DFT results

DFT-PBE gives W4N3 (I4/mmm) an atomic volume of 11.3 Å³/atom.

MACE-MPA-0+D3(BJ) (machine-learned potential) gives SrTiN2 (#129) (at 15 GPa) an atomic volume of 13.0 Å³/atom.

DFT-PBEsol gives Co2Ni5 (#71) (+2% uniaxial strain along [100]) an atomic volume of 10.4 Å³/atom.

DFT-PBEsol gives ordered Sn0.125Si0.875 (#146) (-3% biaxial strain in the (11-20) plane) an atomic volume of 18.4 Å³/atom.